Calculated properties

Task: estimate the hybrid DFT (HSE06) result for orthorhombic Ti2Rh2Co3Ni (Fmmm).
Answer: DOS within ~0.2 eV of E_F 0.332 states/eV per atom

Task: estimate the DFT (r2SCAN) result for SrPdCl6 (R-3m).
Answer: theoretical lowest direct band-gap energy E_dir 1.103 eV

Q: What does rev-vdW-DF2 give for tetragonal Ba2HfO4 (I4/mmm)?
A: The volume is 16.7 A^3/atom.

Q: What does DD-RSH-CAM give for NaLiAl2O4 (R-3m) (1 + 1 superlattice)?
A: The theoretical band gap is 9.72 eV.

Task: estimate the DFT (LDA) result for rhombohedral Na2AgScCl6 (R-3).
Answer: harmonic mean of the directional hole effective masses 1.336 m_e and excess enthalpy over a mechanical mixture of R-3 Na3ScCl6 and R-3 Ag3ScCl6 1.142 meV atom⁻¹

Q: What does r²SCAN+D3(BJ)-ATM give for rhombohedral BaTiO3 (barium metatitanate) (R-3) (cell parameters taken from BaZrO3)?
A: The total (electronic + ionic) dielectric constant is 30.4.
In experiments on unstrained BaTiO3 (perovskite, P4mm), the static permittivity is 1700 (ceramic).

Q: What does DFT (r2SCAN) give for monoclinic Pd2Pt2Al (C2/m)?
A: The volume is 14.8 A^3/atom.

Q: What does DFT-PBEsol give for Hf2Pt2AlSb (I-42d)?
A: The theoretical lowest direct band-gap energy E_dir is 1.016 eV.